Calculated properties

PbTe3W (space group P-1) was studied in r²SCAN+rVV10, where its magnetic moment per atom equals 0.00 μ_B/atom. BiMg3Rh3 (space group R-3m) was studied in DFT (r2SCAN), where its magnetic moment per atom equals 0.00 μ_B/atom. BiK2NaO4 (space group P2/c) (atoms: as cut, against: water) was studied in G0W0 from r²SCAN, where its quasi-particle gap from single-shot GW equals 3.27 eV. Within a fit to the RPA's screening (on r²SCAN's bands), GeIn2N4Zn (space group I-4) is found to have a screening wave vector of 1.36 Å⁻¹. K2NaLiMo6Se8 (space group P-1) was studied in DFT (r2SCAN), where its mean atomic volume equals 22.4 Å³ per atom. B16La15Pt44 (space group P4) was studied in DFT (r2SCAN), where its mean atomic volume equals 16.8 Å³ per atom. Within r²SCANh, Ga16La8O35Se (space group Cm) is found to have an enthalpy of formation of -2.56 eV atom⁻¹. AgAlTa (space group P2/m) was studied in DFT (r2SCAN), where its enthalpy of formation equals -0.12 eV atom⁻¹. The (100) surface plane of SbTeZn (space group Pnma) was studied in DFT (r2SCAN), where its surface formation energy equals 0.13 J/m². NaCa2Mn2(AsO4)3 (space group I41/acd) was studied in r²SCAN+U, where its B_0 equals 103 GPa. Within r²SCAN+rVV10, Al5As3S3 (space group Pna2_1) is found to have a magnetic moment per atom of 0.00 μ_B/atom. The (118) surface of Ta4NbRe5 (space group I4/mmm) was studied in DFT (r2SCAN), where its surface formation energy equals 3.56 J/m².